According to PET-OMat-S (machine-learned potential), Pb2SSe in R-3m has an elastic Debye temperature of 193.7 K.